DD-PBE0 on HSE06 geometries gives a carbon atom occupying an oxygen lattice site (C_O) in alpha-aluminum oxide (space group R-3c, #167) (charge -1, spin 1/2, about C2 symmetry, nucleus: Al with 6 O at 1.86 to 1.96 Å, 4.67 Å from the atom with the most spin, mean of 2 alike) (remark: the isotropic part lacks core polarization) an isotropic ²⁷Al hyperfine coupling a of 8.46 MHz and an axial ²⁷Al hyperfine coupling b (A∥ = a + 2b) of 0.93 MHz.